Task: estimate the hybrid DFT (HSE06) result for Fr6PoO6 (R-3, #148).
Answer: computed least direct gap 2.39 eV, computed band gap with spin-orbit coupling 2.38 eV and computed least direct gap with spin-orbit coupling 2.38 eV

Task: estimate the DFT (r2SCAN) result for ZrVFe4 (F-43m, #216).
Answer: reflectance (450 nm) 53 %, reflectance (550 nm) 64 %, reflectance (633 nm) 61 % and reflectance (650 nm) 61 %

Q: What does DFT (r2SCAN) give for NaAlSiO4 (Pca21)?
A: The elastic constant (C44) is 52.6 GPa, the elastic constant (C55) is 49.4 GPa and the elastic constant (C66) is 29.8 GPa.

Q: What does DFT (r2SCAN) give for In2Ga3Sn (C2/c, #15)?
A: The interband ε2 (0.5 eV) is 249, the interband ε2 (0.75 eV) is 109, the interband ε2 (1 eV) is 61, the interband ε2 (1.25 eV) is 40, the interband ε2 (1.5 eV) is 33 and the interband ε2 (2 eV) is 22.